First-principles data

When La3Tl (Pm-3m) (+2.4% biaxial strain in the (001) plane, other dimensions held) is calculated with DFT-PBEsol, the electronic density of states near the Fermi level (within about 0.2 eV) is 1.388 states/eV per atom, the mean carrier speed at the Fermi energy is 2.759 10⁵ m/s, the strain energy per atom is 9.815 meV atom⁻¹ and the average in-plane normal stress (+ tensile, − compressive) is 2.072 GPa.
When WTi4CN4 (P3m1) is calculated with DFT (LDA), the electronic density of states near the Fermi level (within about 0.2 eV) is 0.728 states/eV per atom and the max. atomic spin moment ms is 0.000 μB.
We ran DFT-PBEsol on In2Sb2Se3Te3 (Imm2) (remark: doubtful) and found that its electronic density of states near the Fermi level (within about 0.2 eV) is 0.378 states/eV per atom.
When NiCeSi2 (Cmcm) (-3% biaxial strain in the (001) plane) is calculated with DFT (LDA), the electronic density of states near the Fermi level (within about 0.2 eV) is 1.009 states/eV per atom.
When WNbO5 (Amm2) is calculated with DFT-PBEsol, the electronic density of states near the Fermi level (within about 0.2 eV) is 0.438 states/eV per atom.
We ran DFT-PBE on NbTaHfN3 (I4mm) and found that its electronic density of states near the Fermi level (within about 0.2 eV) is 0.348 states/eV per atom.
When MoWN2 (P-3m1) (at 8 GPa) is calculated with DFT-r2SCAN, the electronic density of states near the Fermi level (within about 0.2 eV) is 0.414 states/eV per atom and the mean carrier speed at the Fermi energy is 7.791 10⁵ m/s.
We ran DFT (LDA) on Au3CuSn4 (P2/m) (-1% uniaxial strain along [001]) and found that its electronic density of states near the Fermi level (within about 0.2 eV) is 0.320 states/eV per atom, its strain energy per atom is 0.366 meV atom⁻¹ and its stress along the uniaxial loading direction (positive for tension) is -0.691 GPa.
We ran DFT-PBEsol on La2Au4GaSb (R-3m) (-2.4% biaxial strain in the (10-10) plane) (remark: doubtful) and found that its electronic density of states near the Fermi level (within about 0.2 eV) is 0.434 states/eV per atom.
When a sheet of TaTe2 (+3% biaxial strain in its plane) is calculated with DFT-PBE, the electronic density of states near the Fermi level (within about 0.2 eV) is 0.897 states/eV per atom, the strain energy per atom is 21.33 meV atom⁻¹ and the average in-plane stress (tensile positive) is 2.714 N/m.
We ran WC on a sheet of In2Te3 (+1.5% biaxial strain in its plane) and found that its electronic density of states near the Fermi level (within about 0.2 eV) is 0.407 states/eV per atom.
When L10 FeNi is calculated with DFT-PBEsol, the electronic density of states near the Fermi level (within about 0.2 eV) is 0.645 states/eV per atom, the mean carrier speed at the Fermi energy is 4.606 10⁵ m/s, the spin polarization around the Fermi energy is -43.96 % and the max. atomic spin moment ms is 2.675 μB. In experiments on Fe0.5Ni0.5 (alloy, Fm-3m), the ordered moment is 2.54 μB (single crystal, for Fe, 300 K, disordered, neutron scattering).